DFT results

thorium digermanide in Cmmm, orthorhombic by r2SCAN → calculated E$_{g}$ (with SOC) 0.00 eV